Computed values

* hexagonal Ti5Si3 in P6_3/mcm, no. 193, Cl bound to the Si vacancy, Cl adjacent to 9 Ti and 2 Si: PBEsol on rescaled r²SCAN geometries (remark: not checked against measurements) binding energy of interstitial chlorine to the vacancy excluding ZPE (positive for attraction) 0.91 eV, E_b(Cl–vacancy) for interstitial Cl (positive = bound, incl. r²SCAN ZPE) 0.92 eV